Simulation summary

With HSE06, we obtain for cubic Zn₃MgO₄ (Pm3̄m) (remark: doubtful: it includes the strain energy of another functional's geometry) an energy of mixing from ZnO and MgO in the Fm-3m structure of -2.365 meV/atom.